Task: estimate the r2SCAN meta-GGA result for MnGaSn (I4/mmm).
Answer: slope of ln(magnetic moment) vs. ln(volume) 0.66 and bulk modulus −V(∂P/∂V) 66.2 GPa

Task: estimate the r2SCAN meta-GGA result for Ni4MnMg (No. 216).
Answer: slope of ln(magnetic moment) vs. ln(volume) 0.46 and bulk modulus −V(∂P/∂V) 151 GPa

Q: What does r2SCAN meta-GGA give for CoWSi (No. 62)?
A: The slope of ln(magnetic moment) vs. ln(volume) is 14.2 and the bulk modulus −V(∂P/∂V) is 271 GPa.

Q: What does r2SCAN meta-GGA give for MnTi4S8 (C2/m)?
A: The slope of ln(magnetic moment) vs. ln(volume) is 0.90 and the bulk modulus −V(∂P/∂V) is 52.2 GPa.